{"compound": "dried amorphous SiO2 substrate with exposed, strained silicon sites and 1.4 × 10¹⁴ free OH groups per cm²", "system": "C atom (in C4H12NSi; bonded to 3 H and C; one of 2 alike) of reacted SiH2(NEt2)2 (split into C4H12NSi (on O) and C4H10N (on Si)), θ = 0.69 nm⁻²", "method": "r²SCAN+rVV10", "remark": "one small patch, and a learned potential made the glass; the surface is metastable, as it has a lower form; other products may be lower", "bond length C-H [Å]": 1.09, "bond length C-C [Å]": 1.52, "height above the adsorbate-free surface's top heavy atom [Å]": 1.9}